c-BN, at 300 K | DFT-r2SCAN | percentage ratio of third-order to harmonic forces under classical thermal sampling: 7 | percentage contribution of four-phonon processes to the scattering of heat-carrying phonons: 1 | percentage of lattice thermal conductivity from wave-like tunnelling: 0.00
monoclinic CuBiO2 (#11) | r2SCAN and r2SCAN+rVV10 | static dielectric constant ε0: 25.4
cubic SnBaO3 (#221) | DFT-r2SCAN | Fröhlich effective mass for holes: 1.7 m₀ | electron effective mass in the Fröhlich model: 0.20 m₀
Hf2ZrNi4As4 (Pm), at 600 K | DFT-r2SCAN (remark: metallic, and in good metals electrons carry most of the heat; the lattice part leaves out scattering by electrons, so may be too high) | a-axis lattice thermal conductivity of a single 100 nm grain: 1.2 W m-1 K-1 | phonon thermal conductivity in the b direction inside one 100 nm grain: 2.1 W m-1 K-1 | intragranular κ_lat along the c axis (grain size 100 nm): 1.7 W m-1 K-1
helvite (Mn4Be3Si3O12S), at 300 K | r2SCAN+U | ω at 50% κph accumulation: 55 cm⁻¹ | ω at 90% κph accumulation: 125 cm⁻¹
orthorhombic GaScSr2O5, at 300 K | DFT-r2SCAN | ω at 50% κph accumulation: 57 cm⁻¹ | ω at 90% κph accumulation: 334 cm⁻¹
YMgInS4 (Imma), at 600 K | DFT-r2SCAN | ω at 50% κph accumulation: 40 cm⁻¹ | ω at 90% κph accumulation: 109 cm⁻¹
trigonal Pa2CaBa3O9 (#164) | DFT-r2SCAN (remark: has imaginary modes; without LO-TO splitting) | top zone-centre optical mode: 780 cm⁻¹
orthorhombic Sc2S3 (#70) | HSE06 + SOC | Seebeck coefficient S of the undoped material at 900 K: -332 uV/K
Ni3C (R-3c) | DFT-r2SCAN | maximum phonon frequency: 700 cm⁻¹ | phonon band centre: 301 cm⁻¹ | equivalent Debye temperature for the first phonon frequency moment: 578 K | largest gap in the phonon spectrum: 235 cm⁻¹ | ZPE: 56.0 meV/atom | specific heat at constant volume at 298 K: 0.432 kJ/(kg K)
zircon-type VTbO4, at 300 K | DFT-r2SCAN | a-axis lattice thermal conductivity of a single 100 nm grain: 5.2 W m-1 K-1 | phonon thermal conductivity in the b direction inside one 100 nm grain: 5.2 W m-1 K-1 | intragranular κ_lat along the c axis (grain size 100 nm): 6.8 W m-1 K-1
CuAu-ordered InGaP2 (P-4m2) | DFT-r2SCAN | percent change in lattice parameter a per 1% change in volume: 0.35 | Δc/c (%) per 1% ΔV/V: 0.31
tetragonal Sr4As2O (#139), holes | HSE06 + SOC | S (300 K, doping 1e+18 cm⁻³): 533 uV/K | S (300 K, doping 1e+19 cm⁻³): 336 uV/K | S (300 K, doping 1e+20 cm⁻³): 151 uV/K | S (300 K, doping 1e+21 cm⁻³): 44 uV/K
monoclinic MgZn2As2O8 (#14), electrons | HSE06 + SOC | S (900 K, doping 1e+18 cm⁻³): -518 uV/K | S (900 K, doping 1e+19 cm⁻³): -321 uV/K | S (900 K, doping 1e+20 cm⁻³): -142 uV/K
Sr2TiSnO6 (C2/m) | DFT-r2SCAN | percent change in lattice parameter a per 1% change in volume: 0.34 | Δb/b (%) per 1% ΔV/V: 0.35 | Δc/c (%) per 1% ΔV/V: 0.29
CaGeF6 (Fm-3m), electrons | HSE06 + SOC | S (300 K, doping 1e+18 cm⁻³): -437 uV/K | S (300 K, doping 1e+19 cm⁻³): -243 uV/K | S (300 K, doping 1e+20 cm⁻³): -86 uV/K
monoclinic Ti4La2O11 (#15) | DFT-r2SCAN | one-dimensional rms displacement of La atoms at 0 K: 0.034 Å | one-dimensional rms displacement of Ti atoms at 0 K: 0.040 Å | one-dimensional rms displacement of O atoms at 0 K: 0.057 Å
NiFeSe4 (P21/c), at 600 K | DFT-r2SCAN | a-axis lattice thermal conductivity of a single 100 nm grain: 4.2 W m-1 K-1 | phonon thermal conductivity in the b direction inside one 100 nm grain: 4.5 W m-1 K-1 | intragranular κ_lat along the c axis (grain size 100 nm): 4.5 W m-1 K-1
monoclinic InZnAgTe3 (#8) | r2SCAN+rVV10 (remark: without LO-TO splitting) | top zone-centre optical mode: 189 cm⁻¹
orthorhombic Al2CaSiN4 (#31), at 600 K | DFT-r2SCAN | a-axis lattice thermal conductivity of a single 100 nm grain: 9.3 W m-1 K-1 | phonon thermal conductivity in the b direction inside one 100 nm grain: 6.5 W m-1 K-1 | intragranular κ_lat along the c axis (grain size 100 nm): 10 W m-1 K-1
orthorhombic TiAlCuS4 (#74) | DFT-r2SCAN (remark: may be too low, without LO-TO splitting) | maximum phonon frequency: 434 cm⁻¹
Nb5Ga3 (I4/mcm) | DFT-r2SCAN | one-dimensional rms displacement of Nb atoms at 0 K: 0.035 Å | one-dimensional rms displacement of Ga atoms at 0 K: 0.038 Å
CaAl2C2 (P-3m1), electrons | HSE06 + SOC | S (300 K, doping 1e+18 cm⁻³): -521 uV/K | S (300 K, doping 1e+19 cm⁻³): -324 uV/K | S (300 K, doping 1e+20 cm⁻³): -143 uV/K | S (300 K, doping 1e+21 cm⁻³): -34 uV/K
wurtz-stannite HgCu2SiS4 | DFT-r2SCAN | one-dimensional rms displacement of Cu atoms at 0 K: 0.053 Å | one-dimensional rms displacement of Hg atoms at 0 K: 0.043 Å | one-dimensional rms displacement of Si atoms at 0 K: 0.048 Å | one-dimensional rms displacement of S atoms at 0 K: 0.050 Å